Computed values

Ca2TiNbO6 [P4/mmm] by DFT (LDA) → calculated band gap Eg 0.00 eV
LiBeAs [#129], (100) surface plane, 5.6 Å film by HSE06@PBE → calculated band gap Eg 1.11 eV